First-principles data

r2SCAN on r2SCAN+rVV10 geometries predicts that a surface N atom (bonded to 3 Ga, and to Ti of the adsorbate; 0.1 Å above the adsorbate-free surface's top heavy atom) beside intact adsorbed Ti(NMe2)4 on clean GaN(10-10) surface (areal coverage of 1.01 per square nanometer) (remark: partly dissociated, with a bond stretched by over 18%) has a ground-state q$_{Bader}$(N) of -1.61 e and a Bader charge on N in the core-hole state, including the charge of the hole of -1.36 e.